We ran r2SCAN ΔSCF on r2SCAN+rVV10 geometries on a C atom (in C6H18Cl2GeSbSi2; bonded to 3 H and Si; one of 6 alike) of the adsorbed product of the step O-GeCl3* + Sb(SiMe3)3 → O-GeCl2(Sb(SiMe3)2)* + SiMe3Cl (earlier: GeCl4 binds at O-H and loses Cl as HCl) on α-cristobalite SiO2(101) with 4.9 single silanols per nm² (coverage 0.61 per nm²) (remark: its lab check passed, but had no case like this; the product may have lower forms; less sure, as electrons probably drifted into a level that the hole pulls down) and found that its C 1s BE (vs. E_vac of the adsorbate-free surface, one-point calibration to experiment) is 289.68 eV.

We ran r2SCAN ΔSCF on r2SCAN+rVV10 geometries on a C atom (in C4H12HfN2; bonded to 3 H and N; one of 4 alike) of the adsorbed product of the step O-H* + O-Hf(NMe2)3* → (O)2Hf(NMe2)2* + HNMe2 (earlier: Hf(NMe2)4 binds at O-H and loses NMe2 as HNMe2) on hydroxyl-covered monoclinic HfO2(001) with a bridging OH density of 7.6 × 10¹⁴ cm⁻² (coverage 0.95 per nm²) (remark: its lab check passed, but had no case like this; the product may have lower forms) and found that its C 1s BE (vs. E_vac of the adsorbate-free surface, one-point calibration to experiment) is 290.54 eV.

When a C atom (bonded to 2 H and 2 C; C-C 1.52 to 1.53 Å) of intact adsorbed BuPO3H2 on amorphous Al2O3 with 7.2 OH per nm² (coverage 0.45 per nm²) is calculated with PBEsol ΔSCF on r2SCAN+rVV10 geometries (remark: its lab check passed, but had no case like this; one small patch, and a learned potential made the glass; the surface is metastable, as it has a lower form), the C 1s BE (vs. E_vac of the adsorbate-free surface, one-point calibration to experiment) is 290.02 eV.

When a C atom (in C6H14O3V; bonded to 3 H and C; one of 4 alike) of the adsorbed product of the step N-H* + VO(OiPr)3 → N-VO(OiPr)2* + iPrOH on NH2/NH-terminated β-Si3N4(0001) with 6.0 NH2 nm⁻² and 6.0 NH nm⁻² (coverage 0.67 per nm²) is calculated with PBEsol ΔSCF on r2SCAN+rVV10 geometries (remark: its lab check passed, but had no case like this; the product may have lower forms), the C 1s BE (vs. E_vac of the adsorbate-free surface, one-point calibration to experiment) is 289.23 eV.

When a C atom (bonded to H, 2 C and Pt) of intact adsorbed Pt(MeCp)Me3 on uncovered (0001) face of ruthenium (coverage 0.99 per nm²) is calculated with RPBE ΔSCF on r2SCAN+rVV10 geometries (remark: its lab check passed, but had no case like this; partly dissociated, with a bond stretched by over 18%; at best metastable, as a reacted form is lower), the C 1s core-level binding energy (CLBE, Fermi-level reference, aligned to one measured peak) is 283.88 eV.